Simulation summary

When CoCp2 adsorbed on hydroxylated monoclinic HfO2(-111), with 2.3 terminal OH, 2.3 bridging OH and 2.3 H2O per nm² (coverage 0.76 × 10¹⁴ cm⁻², molecular state) is calculated with HSE06-D3//r2SCAN+rVV10 (remark: not checked against measurements), the adsorption energy (negative if bound) is -0.84 eV.
We ran PBEsol on r2SCAN geometries on substitutional Cu on the Sc site in Al<sub>3</sub>Sc (Pm-3m) (remark: not checked against measurements) and found that its solution energy (against bulk Cu and bulk Sc) is 2.63 eV.
We ran HSE06-D3(BJ)//r2SCAN+rVV10 on a neutral As atom on Si's site in clean Si(001)-2×1, with its top layer of Ge (2.36 nm² cell) (remark: r2SCAN+rVV10 missed its lab check; its electronic state is in doubt; may include the trapping of the dopant's carrier) and found that its segregation energy from the ninth atomic layer to the second atomic layer (negative if favourable) is -0.52 eV, its segregation energy from the ninth atomic layer to the third atomic layer (between the dimer rows) (negative if favourable) is -0.14 eV, its segregation energy from the ninth atomic layer to the third atomic layer (under a dimer row) (negative if favourable) is -0.31 eV, its segregation energy from the ninth atomic layer to the fourth atomic layer (between the dimer rows) (negative if favourable) is -0.17 eV, its segregation energy from the ninth atomic layer to the fourth atomic layer (under a dimer row) (negative if favourable) is -0.37 eV and its segregation energy from the ninth atomic layer to the sixth atomic layer (negative if favourable) is -0.13 eV.
When the reaction Rh(cyclo[CCH2CH2CHCHCH2CH2CH])(acac)* → Rh(acac)* + cyclo[CCH2CH2CHCHCH2CH2CH]* on Rh(211) (acac: acetylacetonate) is calculated with rev-vdW-DF2 (remark: the barrier may be far too high, as the path may not begin at the reactant's lowest pose; DFT didn't follow the whole path), the Rh-C distance in the transition state (breaking bond) is 2.50 Å, the magnitude of the transition state's imaginary frequency (rigid slab) is 145 cm-1, the net Bader charge on the adsorbate in the transition state is -0.48 e and the zero-point correction to the forward barrier is 0.04 eV.
When gaseous BiCl2(OiPr) is calculated with PBE0-D3(BJ), the dipole moment is 2.65 D, the HOMO energy is -8.14 eV, the calculated HOMO-LUMO gap is 6.30 eV, the zero-point energy is 262.2 kJ/mol, the standard entropy at 298 K is 435 J/(mol K) and the harmonic wavenumber of the strongest infrared band is 983 cm-1.
When the gas-phase dissociative ionization e⁻ + GaEt3 → GaEt2⁺ + C2H5 + 2 e⁻ is calculated with B2GP-PLYP-D3(BJ)//ωB97X-D3(BJ) (remark: not checked against measurements), the thermochemical threshold energy at 0 K is 8.68 eV.
When a surface O atom (bonded to 3 In, and to Si of the adsorbate; 0.1 Å above the adsorbate-free surface's top heavy atom) beside the adsorbed product of the step SiMe3(NMe2) → SiMe3* + NMe2* on bare bixbyite In2O3(111) (coverage 0.56 per nm²) is calculated with PBEsol ΔSCF on r2SCAN+rVV10 geometries (remark: its lab check passed, but had no case like this; the product may have lower forms), the core-level O 1s binding energy (from the vacuum level of the adsorbate-free surface, calibrated to one measured line) is 536.21 eV and the core-level O 1s binding-energy shift (relative to the substrate's own line) is 1.10 eV.
When the aqueous cleavage of the Si-N bond of Si(OSiH3)(NH2)2-NHSiH3 (a cluster model of silicon oxynitride) by HF (3 further explicit waters, etchant at 1 mol/L, associative path) is calculated with r2SCAN-D4/SMD//B3LYP-D4 (remark: this method missed its lab check), the Gibbs energy of the fourth transition state relative to the separated reactants (H transfer, 25 °C) is -28.7 kJ/mol, the Gibbs energy of the fourth intermediate relative to the separated reactants (adduct, 25 °C) is -28.3 kJ/mol, the Gibbs energy of the fifth transition state relative to the separated reactants (Si-N breaks, 25 °C) is -22.2 kJ/mol and the Gibbs energy of the product complex relative to the separated reactants (25 °C) is -99.4 kJ/mol.
We ran PBE0-D3(BJ)//ωB97X-D3(BJ) on the gas-phase dissociative ionization e⁻ + RuCp(allyl)(CO) → RuCp(allyl) + CO⁺ + 2 e⁻ (remark: not checked against measurements) and found that its thermochemical threshold energy at 0 K is 16.22 eV.
When the reaction Mo(NtBu)2(NMe2)2 → Mo(NtBu)2(NMe2)* + NMe2* (Mo(NtBu)2(NMe2)2 = bis(tert-butylimido)bis(dimethylamido)molybdenum) at a full inhibitor layer of ethanol (bound by EtOH → C2H5O* + ½ H2; 6.7 per nm²) on TiN(100) (clean surface) (at a gas pressure of 10 Pa, in a 1.78 nm² simulation cell) is calculated with transition-state theory on optB88-vdW//r2SCAN+rVV10 (remark: not checked against measurements; from a constrained structure, not a true saddle; the final products' energy is unknown; with estimated vibrations), the log10 of the net rate per site in s⁻¹, ignoring competing reactions (150 °C) is -46.7, the log10 of the net rate per site in s⁻¹, ignoring competing reactions (250 °C) is -39.2 and the log10 of the net rate per site in s⁻¹, ignoring competing reactions (350 °C) is -34.1.
When a bilayer of α-In2Se3-type Ga2S3 (fourfold side up) on α-In2Se3-type Ga2S3 (fourfold side down) with its upper layer shifted 1/6 of the cell's long diagonal from AbBcA AcBbA stacking (sites lettered from the bottom, anions in capitals, AbBcA BaCcB is at 1/3) is calculated with r2SCAN+rVV10 (remark: not checked against measurements), the energy relative to AbBcA BaCcB stacking is 41.02 meV per unit cell, the interlayer spacing between the facing atomic planes is 3.439 Å and the electrostatic potential step (vacuum above minus below) is 16.7 mV.
We ran ωB97M-V//ωB97X-D3(BJ) on the gas-phase dissociation AcOnBu⁻ (in loosely held pieces) → CH3C(O)OCH2⁻ + nPr (parent molecule: butyl acetate) (remark: not checked against measurements; the ion is at best metastable) and found that its dissociation energy at 0 K is 2.96 eV.
We ran HISS on Li on Ga's site in beta-Ga2O3 (C2/m) (on the Ga site with 6 O neighbours at a mean 2.00 Å, net spin 1 μB at charge -1 and 0 μB at charge -2, in a metastable form at charge -1) (remark: such barriers missed their lab check, and real ones can be far lower) and found that its classical capture barrier from the configuration-coordinate curves (electron capture at charge -1) is 0.68 eV and its Marcus capture barrier (electron capture at charge -1) is 0.85 eV.
When GaBr<sub>3</sub>-adsorbed α-cristobalite SiO<sub>2</sub> (101) surface, 4.9 single silanol groups/nm² (coverage 0.61 × 10¹⁴ cm⁻², molecular state) is calculated with ωB97M-V//r2SCAN+rVV10 (remark: the same calculation in r2SCAN+rVV10 missed its lab check; counts from the monomer, though the vapour can be largely dimers), the adsorption energy (negative if bound) is -1.22 eV.
We ran rev-vdW-DF2 on OH overlayer on CoAl(110) with both Al and Co exposed (A = 0.91 nm²) (remark: not checked against measurements; the surface itself rearranges; at best metastable in rev-vdW-DF2) and found that its mean formation energy per adsorbate (15.4 per nm², against H2O(g) and H2(g)) is -0.79 eV.
When atomic I adlayer on Ni/Si-terminated NiSi(111) (A = 1.16 nm²) is calculated with rev-vdW-DF2 (remark: not checked against measurements; at best metastable in rev-vdW-DF2), the mean formation energy per adsorbate (8.6 per nm², against I2(g)) is -0.92 eV.
We ran RPBE//r2SCAN+rVV10 on butanethiol adsorbed on TiC(100) (clean surface) (supercell area of 1.21 nm²) (remark: not checked against measurements) and found that its molecular adsorption energy (negative if bound) is 0.10 eV.
We ran r2SCAN-D4//ωB97X-D3(BJ) on electron ionization of gaseous CF<sub>3</sub>CF<sub>2</sub>CHF<sub>2</sub> with neutral loss of CHF<sub>2</sub>CF<sub>2</sub> to leave CF<sub>3</sub>⁺ and 2 free electrons (parent molecule: 1,1,1,2,2,3,3-heptafluoropropane) and found that its thermochemical threshold energy at 0 K is 12.75 eV.
We ran RPBE//r2SCAN+rVV10 on the reaction Al* + 3 F* + 3 HCl(g) → Al vacancy + AlCl3(g) + 3 HF(g) at a top Al atom (originally bonded to 5 F) on α-AlF3(01-12) at its fivefold site (1.92 nm² cell) (remark: r2SCAN+rVV10 missed its lab check on which materials etch) and found that its overall reaction energy per atom removed is 3.85 eV.
When H at an interstitial site neighboring N at an interstitial site in 4H-SiC (4H polytype, charge 0, Cs symmetry, local vibrational mode: the 2nd highest of 8, a bend or wag of H across its bond to C) is calculated with PBEsol at r2SCAN's lattice, the harmonic wavenumber is 1439 cm-1.
When monoclinic (P21/c) Hf0.5Zr0.5O2 with Si on 3.12% of the cation sites (stress-free, one quasi-random Zr16Hf15SiO64 cell) is calculated with r2SCAN+rVV10 (remark: not checked against measurements), the Hill bulk modulus is 194 GPa and the Hill shear modulus is 90 GPa.
We ran rev-vdW-DF2 on the dissociation of adsorbed CNH<sub>2</sub> into adsorbed CNH and H on W(110) (remark: not checked against measurements) and found that its reaction energy (each species adsorbed separately) is -0.57 eV.
When the gas-phase dissociation AgMe → Ag + CH3 is calculated with CCSD(T)//ωB97X-D3(BJ) (remark: not checked against measurements), the bond dissociation energy at 0 K is 1.85 eV.
When rutile TiO<sub>2</sub> with 2 Y_Ti and 1 V_O per 8-f.u. cell (film orientation: (110), in-plane lattice: clamped to MoO<sub>2</sub>, space group: C2, configuration: lowest in energy found) is calculated with PBEsol (remark: not checked against measurements; the rutile cell is partly reconstructed; functionals give different space groups; for one orientation of the dopants), the lowest zone-center optical phonon (23-atom cell, no LO-TO splitting) is 65 cm-1 and the highest zone-center optical phonon (23-atom cell, no LO-TO splitting) is 815 cm-1.
We ran LAK on r2SCAN geometries on a Zn atom (bonded to 4 O; 3.85 Å from the defect) at interstitial H (charge -1; as H on metal; nearest metals In at 1.8 Å, Ga at 2.4 Å, Zn at 2.6 Å, Zn at 2.7 Å and Ga at 3.3 Å) in amorphous In-Ga-Zn oxide (In:Ga:Zn = 1:1:4) (remark: such values missed their lab check; a learned potential made the glass; usually not the lowest form at this charge) and found that its quadrupole coupling C_Q of ⁶⁷Zn is -20.6 MHz.
We ran RPBE//rev-vdW-DF2 on the dissociation of adsorbed CH<sub>3</sub>CH(CH<sub>2</sub>)NCHCNC(CH<sub>2</sub>)CH<sub>2</sub> into adsorbed CH<sub>3</sub>CH(CH)NCHCNC(CH<sub>2</sub>)CH<sub>2</sub> and H on Ni(111) and found that its activation barrier from the adsorbed reactant is 0.50 eV.
We ran r2SCAN+rVV10 on the reaction O-H* + W(NtBu)2(NMe2)2 → O-W(NtBu)2(NMe2)* + HNMe2 (first ligand exchange) on hydroxylated α-Al2O3(0001), with 15.3 bridging OH per nm² (1.37 nm² cell) (remark: other bonds change too) and found that its length of the new W-O bond in the product is 1.90 Å.
We ran HSE06 on r2SCAN+rVV10 geometries on polar orthorhombic (Pca21) ZrO2 with Y on 6.25% of the cation sites, Ga on 6.25% of the cation sites and compensating vacancies on 3.12% of the O sites (stress-free, one quasi-random Zr28Y2Ga2O62 cell, uniform polarization reversal through the tetragonal structure) (remark: not checked against measurements; the reversed state isn't stable) and found that its barrier to reach the tetragonal phase is 2.8 meV per formula unit.
We ran r2SCAN+rVV10//rev-vdW-DF2 on atomic H adsorbed on Mo/Si-terminated tetragonal MoSi2(110) (remark: the same calculation in rev-vdW-DF2 missed its lab check) and found that its formation energy (against H2(g)) is -0.24 eV.
We ran transition-state theory on optB88-vdW//r2SCAN+rVV10 on the reaction TaCl5 → TaCl4* + Cl* at a full inhibitor layer of (dimethylamino)trimethylsilane (bound by SiMe3(NMe2) → SiC5H14N* + ½ H2; 2.0 per nm²) on bare (110) face of molybdenum (at a gas pressure of 10 Pa, in a 1.54 nm² simulation cell) (remark: not checked against measurements; from a constrained structure, not a true saddle; the inhibitors move aside, over an unknown barrier; the top may be a constrained point on the way into the layer; with estimated vibrations) and found that its Arrhenius activation energy of the reaction from the adsorbed state (400 °C) is 0.49 eV, its log10 of the rate constant of the reaction from the adsorbed state in s⁻¹ (400 °C) is 9.9, its log10 of the reverse rate constant in s⁻¹ (400 °C) is -10.6 and its log10 of the reaction probability per collision (400 °C) is -1.3.
We ran LAK on r2SCAN geometries on an H atom (neighbours Zn at 1.58 Å (which has 3 O), Zn at 1.90 Å (4 O); nearest O at 2.49 and 2.51 Å) at interstitial H (charge -1; as H on metal; nearest metals Zn at 1.6 Å, Zn at 1.9 Å, Zn at 2.4 Å, Zn at 2.4 Å and Zn at 2.9 Å) in amorphous In-Zn mixed oxide with a molar In-to-Zn ratio of 1:5 (remark: such values missed their lab check, which had only other elements; a learned potential made the glass; usually not the lowest form at this charge) and found that its quadrupole coupling C_Q of ²H is 0.067 MHz and its field-gradient asymmetry η is 0.19.
We ran ωB97X-D3(BJ) on gaseous BrO2⁺ (singlet, cation of: bromine dioxide) and found that its zero-point energy is 0.125 eV.